HSE06 on r²SCAN geometries run on amorphous In-Ga-Zn-O (In:Ga:Zn = 2:2:1), Zn atom (bonded to 4 O at 1.92 to 2.05 Å), defect-free, quenched sample 7 (remark: such values missed their lab check; a learned potential made the glass; the sign means little, as η is near 1) finished: ⁶⁷Zn NMR quadrupolar coupling parameter C_Q = -22.6 MHz
rev-vdW-DF2 run on AlN(10-10) with all Al on-top sites singly occupied by NH2 and all N on-top sites by H, band of the C-H stretch of CH3 bonded to N (the highest in wavenumber of 3 such; one mode per cell) at the reacting site after the step N-H* + Hf(NEtMe)4 → N-Hf(NEtMe)3* + HNEtMe, 0.9 nm² cell (remark: the product may have lower forms) finished: harmonic frequency = 3063 cm-1
HSE06-D3(BJ)//r²SCAN+rVV10 run on otherwise clean Si(001)-2×1, with its top layer of Ge, reaction C(CH3)3* → H* + CH2C(CH3)2(g) (β-hydride elimination; the group's β H atom goes to a surface Ge atom that is two bonds from its site) at the two atoms of one dimer (Ge-C(CH3)3 and Ge-H), 2.36 nm² cell (remark: not checked against measurements; a spin crossing wasn't calculated; a state with two lone dangling bonds may have a lower, spin-polarized form) finished: Ea = 2.06 eV, reverse barrier height with respect to the products in their adsorbed state = 1.12 eV, energetic span of the reaction path, desorption included (largest rise from any state to a later one) = 2.06 eV
harmonic transition-state theory on optB88-vdW//rev-vdW-DF2 run on cleavage of hydrogen from surface-bound SiH3OCH(CH3)2, with SiH2OCH(CH3)2 and H both staying adsorbed, on C54-TiSi2(111) terminated by silicon (remark: the same calculation in rev-vdW-DF2 missed its lab check on barriers) finished: log10 of the forward rate constant in s⁻¹ at 200 °C = 11.2, log10 of the forward rate constant in s⁻¹ at 300 °C = 11.4, log10 of the forward rate constant in s⁻¹ at 400 °C = 11.6, log10(k_rev/s⁻¹) at 300 °C, per site at unit coverages = 7.5, log10 of the reactive uptake coefficient per gas-surface collision at T = 300 °C = -0.4
LAK on r²SCAN geometries run on InGaZnO4 in a low-density amorphous state at 4.75 g/cm³, O atom (bonded to 2 In and 2 Zn; 2.79 Å from the defect) at an O vacancy holding one H (charge -1; as H on metal; the missing O was bonded to 2 In and 1 Ga; nearest metals Ga at 1.7 Å, In at 1.9 Å, Ga at 3.3 Å, Zn at 3.6 Å and In at 3.7 Å) (remark: such values missed their lab check; a learned potential made the glass; it may ionize in a larger cell; metals trap two of the electrons, and in HSE06 such forms are almost never as stable as charge +1; the sign means little, as η is near 1) finished: oxygen-17 quadrupolar coupling C_Q = -2.36 MHz
ωB97M-V//ωB97X-D3(BJ) run on gas-phase dissociative ionization e⁻ + CH2C≡CH → C2H + CH2⁺ + 2 e⁻, parent molecule: propargyl radical (remark: not checked against measurements) finished: thermochemical threshold at 0 K = 16.72 eV
r²SCAN-D4/SMD//B3LYP-D4 run on aqueous-phase reaction of Si(OH)F2-OH with HF and H3O⁺ that breaks the Si–O bond, 3 further explicit waters, etchant at 1 mol/L, its parts already together, associative path (remark: this method missed its lab check) finished: Gibbs free energy change from the separated reactants to the product complex at 25 °C = 17.4 kJ mol⁻¹
ωB97M-V/C-PCM//B3LYP-D4 run on oxidation of the Ge–H bond in the Ge cluster model GeH(GeH3)F-H by H2O2 in aqueous solution, 3 further explicit waters, etchant at 1 mol/L, multistep oxidation (remark: this method missed its lab check) finished: Gibbs energy change ΔG for forming the prereaction complex from the separated reactants at 25 °C = 26.1 kJ mol⁻¹, Gibbs free energy change for forming the intermediate adduct from the separated reactants at 25 °C = 79.2 kJ mol⁻¹, Gibbs free energy change from the separated reactants to the product complex at 25 °C = -353.6 kJ mol⁻¹
r²SCAN+rVV10 run on OH-passivated 4H-SiC(0001) (one Si–OH bond per topmost Si), MoCl5 adsorbed, 0.98 nm² cell (remark: on the hexagonally stacked one of this polytype's two terraces) finished: difference in cell dipole moment, after minus before adsorption (positive if its positive end points outward) = 0.28 e Å, ZPE correction to the adsorption energy = 0.02 eV, adsorption entropy from harmonic vibrational frequencies at 250 °C and 1 bar = -170 J/(mol K)
r²SCAN run on amorphous Ga2O3, O atom (bonded to 3 Ga; 3.24 Å from the defect) at interstitial H (charge -1; as a hydroxyl; nearest metals Ga at 2.6 Å, Ga at 2.6 Å, Ga at 2.8 Å, Ga at 2.8 Å and Ga at 2.9 Å) (remark: not checked against measurements; a learned potential made the glass; metals trap two of the electrons, and in HSE06 such forms are almost never as stable as charge +1; without the cell's charged background, about 0.2 eV higher per unit of positive charge; with the core hole its sign may differ) finished: initial-state O 1s core-level binding energy shift relative to the O average in the defect-free film = -0.18 eV, initial-state O 1s core-level shift (CLS) from the same atom's binding energy in the pristine structure = 0.03 eV
PBEsol on HSE06 geometries run on zinc-blende GaAs, phosphorus-for-gallium substitution (PGa), charge +1, spin 1/2, about C3v symmetry, nucleus: As with 1 P at 2.46 Å and 3 Ga at 2.48 to 2.49 Å, with the most spin, mean of 3 alike (remark: the isotropic part lacks core polarization; in a test radical the isotropic part was over 25% off the all-electron value) finished: ⁷⁵As isotropic hyperfine coupling constant a_iso = 213 MHz, ⁷⁵As dipolar hyperfine coupling A_dip (A∥ = A_iso + 2A_dip) = 41.7 MHz
HSE06 ΔSCF run on Si3N4 on Si(001), Si atom (bonded to 4 Si at 2.34 to 2.36 Å; 2.6 Å from the defect's centre; 7.8 Å into the Si from the interface) at interstitial H (charge -1; 8.1 Å into the Si from the interface) in a stack (remark: atoms' shifts narrowly missed their lab check; one small model of the interface; the frozen core made Si's shifts 12% too large in test molecules) finished: ΔEB(Si 2p) referenced to the mean EB inside the Si without the defect = -0.51 eV
ωB97M-V//r²SCAN+rVV10 run on HBr on hydroxylated bixbyite Y2O3(111) with 3.1 bridging OH per nm², coverage 0.52 per nm², reacted: split into Br (on Y) and H (on O), 1 Br-H bond opened (remark: not checked against measurements; other products may be lower) finished: reactive adsorption energy relative to the gas-phase molecule (negative = exothermic) = -3.14 eV
HSE06 ΔSCF on r²SCAN+rVV10 geometries run on α-cristobalite SiO2(101) with 4.9 single silanols per nm², O atom (in C13H17HfO4; bonded to C and O; one of 2 alike) of the adsorbed product of the step O-Hf(MeCp)2(OMe)* + O3 → O-Hf(MeCp)(OMe)(MeCpO3)* (earlier: Hf(MeCp)2Me(OMe) binds at O-H and loses Me as CH4), coverage 0.61 per nm² (remark: not checked against measurements; the product may have lower forms; less sure, as electrons probably drifted into a level that the hole pulls down) finished: chemical shift ΔEb of the oxygen 1s binding energy relative to oxygen bonded to oxygen in O3 vapour = -2.62 eV
LAK on r²SCAN geometries run on amorphous In-Ga-Zn-O (In:Ga:Zn = 1:2:1), O atom (bonded to 2 In and 2 Ga; 3.92 Å from the defect) at an O vacancy (charge 0; the missing O was bonded to 1 In and 2 Ga; nearest metals In at 1.6 Å, Ga at 1.7 Å, Ga at 2.1 Å, Ga at 3.5 Å and Ga at 3.7 Å) (remark: such values missed their lab check; a learned potential made the glass) finished: oxygen-17 quadrupolar coupling C_Q = -1.75 MHz
r²SCAN-D4//ωB97X-D3(BJ) run on complex formed between MoOCl4 and Si(O)(OSiH3)2 prior to their gas-phase reaction to MoO(OSiCl(OSiH3)2)Cl3, singlet; second reactant: a molecular model of a silanone, which is an Si=O; surface modeled: silica (remark: not checked against measurements) finished: enthalpy relative to the separated reactants at 298 K = -67.4 kJ mol⁻¹